First-principles data

According to DFT-r2SCAN, MgSc5Ni3Ag3 (Imm2, no. 44) has an electronic DOS in a window of about ±0.4 eV centered on the Fermi energy of 0.646 states/eV per atom.